DFT results

When C11H16BrN in P21 is calculated with r2SCAN+rVV10, the principal component of the electric field gradient at the nitrogen site is -2.10 ×10²¹ V/m², the EFG asymmetry (N) is 0.98, the absolute value of the nuclear quadrupole coupling constant of nitrogen is 1.04 MHz, the highest nuclear quadrupole resonance frequency of nitrogen is 1.03 MHz, the principal component of the electric field gradient at the bromine site is 6.19 ×10²¹ V/m² and the EFG asymmetry (Br) is 0.23.
When Ni3Pd12Zn in P4/mmm is calculated with r²SCAN, the principal component of the electric field gradient at the zinc site is 0.08 ×10²¹ V/m², the EFG asymmetry (Zn) is 0.00, the absolute value of the nuclear quadrupole coupling constant of zinc is 0.244 MHz and the highest nuclear quadrupole resonance frequency of zinc is 0.073 MHz.
When Pt2RhSn in P4/mmm is calculated with r²SCAN, the principal component of the electric field gradient at the rhodium site is -4.72 ×10²¹ V/m², the EFG asymmetry (Rh) is 0.00, the principal component of the electric field gradient at the tin site is 3.85 ×10²¹ V/m² and the EFG asymmetry (Sn) is 0.00.
We ran r²SCAN on Cu6GaSn in P-6m2 and found that its principal component of the electric field gradient at the gallium site is -1.03 ×10²¹ V/m², its EFG asymmetry (Ga) is 0.00, its absolute value of the nuclear quadrupole coupling constant of gallium is 4.26 MHz and its highest nuclear quadrupole resonance frequency of gallium is 2.13 MHz.
We ran r²SCAN on PdZn11In in C2/m and found that its principal component of the electric field gradient at the palladium site is 4.43 ×10²¹ V/m², its EFG asymmetry (Pd) is 0.45, its absolute value of the nuclear quadrupole coupling constant of palladium is 70.6 MHz, its highest nuclear quadrupole resonance frequency of palladium is 20.4 MHz, its principal component of the electric field gradient at the indium site is -6.17 ×10²¹ V/m² and its EFG asymmetry (In) is 0.58.
When AlLaSiZn2 in Imm2 is calculated with r²SCAN, the principal component of the electric field gradient at the lanthanum site is 5.71 ×10²¹ V/m², the EFG asymmetry (La) is 0.05, the absolute value of the nuclear quadrupole coupling constant of lanthanum is 28.5 MHz, the highest nuclear quadrupole resonance frequency of lanthanum is 6.10 MHz, the principal component of the electric field gradient at the aluminum site is -1.92 ×10²¹ V/m² and the EFG asymmetry (Al) is 0.84.
When BaRh2GeP in I4mm is calculated with r²SCAN, the principal component of the electric field gradient at the germanium site is -3.53 ×10²¹ V/m², the EFG asymmetry (Ge) is 0.00, the absolute value of the nuclear quadrupole coupling constant of germanium is 16.7 MHz, the highest nuclear quadrupole resonance frequency of germanium is 2.79 MHz, the principal component of the electric field gradient at the phosphorus site is -1.71 ×10²¹ V/m² and the EFG asymmetry (P) is 0.00.
We ran r2SCAN+U+rVV10 on Cl9Mn2Rb3Sn in P-3m1 and found that its principal component of the electric field gradient at the manganese site is 0.164 ×10²¹ V/m², its EFG asymmetry (Mn) is 0.00, its absolute value of the nuclear quadrupole coupling constant of manganese is 1.31 MHz, its highest nuclear quadrupole resonance frequency of manganese is 0.392 MHz, its principal component of the electric field gradient at the tin site is -0.86 ×10²¹ V/m² and its EFG asymmetry (Sn) is 0.00.